DFT results

formula; method; distance from Ti to the nearest Nb [Å]
substitutional Ti at the Nb site 4.1 Å below the Si-terminated NbSi2(10-12) surface; rev-vdW-DF2; 3.20